ωB97M-V//r2SCAN+rVV10 gives the reaction [C7H18NO2Si]* + Ru(tmm)(CO)3 → [C7H18NO2Si]Ru(tmm)(CO)2* + CO (Ru(tmm)(CO)3 = tricarbonyl(trimethylenemethane)ruthenium) at a full inhibitor layer of (3-aminopropyl)triethoxysilane (bound by APTES + H* → SiC7H18NO2* + C2H6O; 1.4 per nm²), less one molecule per cell, on amorphous SiO2 with 4.1 OH per nm² (1.45 nm² cell) (remark: not checked against measurements; an unconfirmed saddle; one patch of a glass that a learned potential made; the slab has a lower form) an ETS − E(separated reactants) of 1.49 eV and an activation energy from the adsorbed state of 2.29 eV.